crystal  case  method  result
gaseous In(allyl)2  name: bis(allyl)indium  ωB97M-V//ωB97X-D3(BJ)  proportion of C 2p character in the vertically ionised molecular orbital 39 %; proportion of In 5p character in the vertically ionised molecular orbital 31 %; proportion of In 5s character in the vertically ionised molecular orbital 21 %; fraction of the vertically ionized orbital outside the occupied free-atom shells 5 %; √⟨r²⟩ of the orbital emptied upon vertical ionization 2.4 angstrom
gaseous ZnEt(CF3)  name: ethyl(trifluoromethyl)zinc  ωB97M-V//ωB97X-D3(BJ)  proportion of C 2p character in the vertically ionised molecular orbital 62 %; proportion of F 2p character in the vertically ionised molecular orbital 11 %; proportion of C 2s character in the vertically ionised molecular orbital 10 %; proportion of H 1s character in the vertically ionised molecular orbital 9 %; fraction of the vertically ionized orbital outside the occupied free-atom shells 6 %; √⟨r²⟩ of the orbital emptied upon vertical ionization 2.2 angstrom